Simulation summary

Q: What does DFT (PBEsol) give for TmIn3 (111) (Pm-3m) (5.3 Å film)?
A: The magnetic moment is 0.3 Bohr magnetons per atom.

Q: What does DFT (LDA) give for the neutral Va_Ge defect (next to 2 C) in Ge3C2 (Imm2) (30-atom cell)?
A: The density of states N(E) averaged over approximately EF ± 0.4 eV is 0.146 states/eV per atom.

Task: estimate the SG4 result for Nb3WS8 (Cm).
Answer: density of states N(E) averaged over approximately EF ± 0.4 eV 0.554 states/eV per atom

Q: What does HSEsol give for a vanadium atom occupying a Mo lattice site in MoN (P3m1) (1 in 18)?
A: The density of states N(E) averaged over approximately EF ± 0.4 eV is 0.425 states/eV per atom.

Task: estimate the PET-OMAD-S (machine-learned potential) result for SnGe4S2Te3 (R3m).
Answer: ΔEf -0.2 eV atom⁻¹

Q: What does HISS+SOC give for the (001) surface of LaScO3 (P21/m) (19.2 Å film)?
A: The E_vac − E_VBM is 6.8 eV.

Q: What does r2SCAN+rVV10 give for the Pb_Tl defect (site 1 of 2) in FrTl3I4 (Cmmm) (1 in 12) (remark: doubtful: it includes the strain energy of another functional's geometry)?
A: The substitution energy E_sub is 1.6 eV.

Q: What does vdW-DF-cx give for RhNiCuZn (110) (F-43m) (10.2 Å film)?
A: The calculated VBM–CBM gap is 0.0 eV.

Task: estimate the DFT (r2SCAN) result for IrCoNiAl3 (010) (Amm2) (6.2 Å film).
Answer: magnetic moment 0.2 Bohr magnetons per atom

Q: What does hybrid DFT (HSE06) give for the neutral Sc_Ga defect (next to 2 Co, 7 Ga and 2 Sc) in Sc2CoNiGa10 (P4/mmm) (28-atom cell, from the pure elements) (remark: doubtful: it includes the strain energy of another functional's geometry)?
A: The formation energy E_f is 0.1 eV.

Q: What does N12 give for Pd3InSn (C2/m)?
A: The calculated VBM–CBM gap is 0.0 eV.

Task: estimate the rVV10 result for a free-standing 2D crystal of WSTe (Pm) (1 layer).
Answer: E_vac − E_VBM 5.1 eV